When a nitrogen–chlorine defect pair (N_O–Cl_O) in beta-gallia [C2/m, No. 12] (ground-state configuration in each charge state) is calculated with HSE06 (remark: the pair may not be bound; its two charges lie on unlike sites or axes; not checked against measurements), the charge-state transition level (2+/+) referenced to the VBM is 1.32 eV, the pressure derivative of the (+2/+1) level position above the valence-band maximum is -16 meV/GPa and the linear pressure coefficient of E_CBM − ε(+2/+1) is 62 meV/GPa.

When a germanium-for-nitrogen substitution (Ge_N) in beta-silicon nitride (N site, CN = 3 (Si), d_avg = 1.74 Å, M = 0 μB (q = +3), 1 μB (q = +2), metastable at q = +2) is calculated with DD-r2SCAN (remark: it has rearranged away from the named sites; one charge is never the lowest (negative U)), the charge-state transition level (3+/2+) referenced to the VBM is 1.47 eV and the charge-state transition level (3+/2+) under the CBM is 5.49 eV.

When a niobium-for-hafnium substitution (Nb_Hf) in baddeleyite-type hafnium dioxide (total magnetic moment 0 μB for q = +1 and 1 μB for q = 0) is calculated with DD-r2SCAN, the charge-state transition level (+/0) referenced to the VBM is 4.12 eV and the charge-state transition level (+/0) under the CBM is 2.46 eV.

When free-standing 2H-MoTe2 monolayer with Hf at the Mo site is calculated with dielectric-dependent range-separated hybrid r2SCAN (remark: such values missed their lab check), the charge-state transition level (+/0) referenced to the VBM is 0.22 eV, the charge-state transition level (+/0) under the CBM is 1.68 eV, the (+1/0) transition level referenced to vacuum is -5.18 eV, the charge-state transition level (0/-) referenced to the VBM is 0.81 eV, the charge-state transition level (0/-) under the CBM is 1.09 eV and the (0/-1) transition level referenced to vacuum is -4.58 eV.

When a tin-for-yttrium substitution (Sn_Y) in bixbyite yttrium(III) oxide (Wyckoff 8a site, 6-fold coordinated by O, mean neighbour distance 2.28 Å) is calculated with r2SCAN with HSE06 band edges (remark: a charge may not be stable; the carriers may be the host's own; the host's gap may be too narrow; this method missed its lab check), the charge-state transition level (2-/3-) referenced to the VBM is 5.46 eV and the charge-state transition level (2-/3-) under the CBM is 0.20 eV.

We ran dielectric-dependent range-separated hybrid r2SCAN on an adatom of Cl on free-standing monolayer PdS2 (pentagonal) (remark: such values missed their lab check) and found that its charge-state transition level (+/0) referenced to the VBM is 0.53 eV, its charge-state transition level (+/0) under the CBM is 2.23 eV, its (+1/0) transition level referenced to vacuum is -6.00 eV, its charge-state transition level (0/-) referenced to the VBM is 2.04 eV, its charge-state transition level (0/-) under the CBM is 0.72 eV and its (0/-1) transition level referenced to vacuum is -4.49 eV.

We ran rev-vdW-DF2 on isolated O adatom on an unsupported WSi2N4 monolayer (remark: such values missed their lab check) and found that its charge-state transition level (+/0) referenced to the VBM is -0.54 eV, its charge-state transition level (+/0) under the CBM is 2.62 eV, its (+1/0) transition level referenced to vacuum is -5.88 eV, its charge-state transition level (0/-) referenced to the VBM is 0.52 eV, its charge-state transition level (0/-) under the CBM is 1.56 eV and its (0/-1) transition level referenced to vacuum is -4.83 eV.

When Mg on Ti's site in rutile TiO2 [P42/mnm] is calculated with r2SCAN with HSE06 band edges (remark: the host's gap is unsure; the carriers probably lie mostly on the host's atoms), the charge-state transition level (0/2-) referenced to the VBM is 0.18 eV and the charge-state transition level (0/2-) under the CBM is 3.19 eV.

We ran DD-r2SCAN on a nitrogen–gallium divacancy (V_N–V_Ga) in wurtzite gallium(III) nitride [P63mc, No. 186] (total magnetic moment 2 μB for q = +2 and 1 μB for q = +1) and found that its charge-state transition level (2+/+) referenced to the VBM is 1.09 eV and its charge-state transition level (2+/+) under the CBM is 2.60 eV.

We ran dielectric-dependent range-separated hybrid r2SCAN on free-standing 2H-WSe2 monolayer with Cu at the W site (remark: such values missed their lab check) and found that its charge-state transition level (-/2-) referenced to the VBM is 2.47 eV, its charge-state transition level (-/2-) under the CBM is 0.11 eV and its (-1/-2) transition level referenced to vacuum is -3.30 eV.

We ran r2SCAN with HSE06 band edges on aluminum in an interstitial position (Al_i) in hafnium orthosilicate [I41/amd, No. 141] (remark: a lower state may be missing; an unsure finite-size correction; the host's gap may be too narrow; the carriers probably lie mostly on the host's atoms) and found that its charge-state transition level (3+/+) referenced to the VBM is 4.75 eV and its charge-state transition level (3+/+) under the CBM is 2.49 eV.

When tantalum in an interstitial position (Ta_i) in ferroelectric LN is calculated with HSE06 (remark: a lower state may be missing; spin-orbit coupling matters here, and is left out; less sure for a partly filled d or f shell; a charge may not be stable; the host's gap is unsure; the guest may have taken a host atom's site; this method missed its lab check), the charge-state transition level (4+/3+) referenced to the VBM is 4.34 eV and the charge-state transition level (4+/3+) under the CBM is 0.89 eV.